First-principles data

With HSE06+rVV10 on r2SCAN+rVV10 geometries, we obtain for single Sc atom on freestanding 1H-MoSe₂ monolayer with two adjacent Se column vacancies (four Se atoms missing) (remark: not checked against measurements; a trap on the path costs more to leave; assumes that the spin changes freely; leaving the opening costs more) a barrier to pass through the sheet from where it lands of 0.66 eV.
With r2SCAN+rVV10, we obtain for one P atom on suspended monolayer hexagonal BN with a hexavacancy of one ring (remark: r2SCAN+rVV10 missed the one such barrier measured; the atom falls into the opening, which then holds it; leaving the opening costs more) a barrier to pass through the sheet from where it lands of 0.00 eV.
Calculations on a single Mn adatom on free-standing pristine graphene under 2% biaxial tensile strain with HSE06+rVV10 on r2SCAN+rVV10 geometries (remark: not checked against measurements; assumes that the spin changes freely) yield a barrier to pass through the sheet from where it lands of 8.31 eV.
With r2SCAN+rVV10, we obtain for one Bi atom on a free-standing 1H-WS₂ sheet with an O impurity on one S site of the upper surface (remark: not checked against measurements; assumes that the spin changes freely) a barrier to pass through the sheet from where it lands (from above) of 8.89 eV and a barrier to pass through the sheet from where it lands (from below) of 8.77 eV.
Calculations on one Sc atom on free-standing monolayer 1H-WSe2 with two neighbouring Se vacancies in the upper face with HSE06+rVV10 on r2SCAN+rVV10 geometries (remark: not checked against measurements) yield a barrier to pass through the sheet from where it lands (from above) of 3.49 eV and a barrier to pass through the sheet from where it lands (from below) of 1.01 eV.
With HSE06+rVV10 on r2SCAN+rVV10 geometries, we obtain for Ta adatom on freestanding 1H-MoS₂ (monolayer, ε = 2% biaxial tension) with one S vacancy on each side, nearest to each other (remark: not checked against measurements; leaving the opening costs more) a barrier to pass through the sheet from where it lands of 2.35 eV.
With rev-vdW-DF2 on r2SCAN+rVV10 geometries, we obtain for single Re atom on free-standing ML 1H-MoSe₂ with one empty Se column (remark: not checked against measurements; leaving the opening costs more) a barrier to pass through the sheet from where it lands of 1.20 eV and a barrier to pass through the sheet from its deepest site of 1.25 eV.
Calculations on In on free-standing 1L h-BN with a V_B under +4% biaxial strain (tensile) with rev-vdW-DF2 on r2SCAN+rVV10 geometries (remark: not checked against measurements; leaving the opening costs more) yield a barrier to pass through the sheet from where it lands of 0.36 eV.
Calculations on single Hf atom on free-standing ML 1H-NbS₂ with one empty S column with r2SCAN+rVV10 on rev-vdW-DF2 geometries (remark: not checked against measurements; noisy, as this method makes the sheet falsely magnetic) yield a barrier to pass through the sheet from where it lands of 1.74 eV.
Calculations on one Cr atom adsorbed on 4% biaxially tensile-strained free-standing pristine monolayer 1H-WSe₂ with rev-vdW-DF2 on r2SCAN+rVV10 geometries (remark: not checked against measurements; the top is a crossing of two electronic states) yield a barrier to pass through the sheet from where it lands of 0.37 eV and a barrier to pass through the sheet from its deepest site of 1.21 eV.
Calculations on single Sr atom on free-standing ML 1T-ZrS₂ with a top-bottom S vacancy pair at the shortest possible separation with RPBE on r2SCAN+rVV10 geometries (remark: not checked against measurements; the empty opening is metastable; assumes that the spin changes freely) yield a barrier to pass through the sheet from where it lands of 1.80 eV.
With RPBE on r2SCAN+rVV10 geometries, we obtain for one Zr atom on free-standing monolayer GaSe with one Se vacancy in the upper face (remark: not checked against measurements; a trap on the path costs more to leave; from below, a trap on the path costs more to leave; assumes that the spin changes freely) a barrier to pass through the sheet from where it lands (from above) of 2.09 eV and a barrier to pass through the sheet from where it lands (from below) of 0.26 eV.